monoclinic HfO2, vacancy–niobium complex (V_O–Nb_Hf), charge +2, spin 1/2, on the O site with 3 Hf at a mean 2.08 Å, about C1 symmetry, nucleus: Hf with 7 O at 2.04 to 2.27 Å, 3.42 Å from the atom with the most spin by HSE06 (remark: hardly checked against measurements for such a metal; the isotropic part lacks core polarization) → A_iso(¹⁷⁷Hf) 11.4 MHz, dipolar ¹⁷⁷Hf hyperfine coupling constant T (A∥ = a_iso + 2T) 0.45 MHz